With DFT (PBEsol), we obtain for NbAu4 (I4/m, no. 87) (-2.4% uniaxial strain along [001], other dimensions held) a lowest ω_opt(Γ) (< 0 if imaginary) of 87.27 cm^-1.
With RS-DDH, we obtain for Ag2ZnSnS4 (I-42m) (-1% biaxial strain in the (110) plane) a theoretical band gap of 1.41 eV.
With r²SCAN+D3(BJ), we obtain for Na2PtIBr5 (P1, no. 1) a cell volume per atom of 28.9 A^3/atom.
Calculations on Hf2SnSSe5 (P3m1, no. 156) with RS-DDH yield a theoretical smallest direct gap of 1.743 eV.